ZrN(10-10) surface (P6_3/mmc), 11.0 Å film | DFT (PBEsol) | vacuum work function 3.4 eV [measured: ZrN (Fm-3m): work function = 3.9 eV]
tetragonal SiS2 (I-42d), (110) surface, 6.0 Å film | HSE06@PBE | E_vac − E_VBM 7.5 eV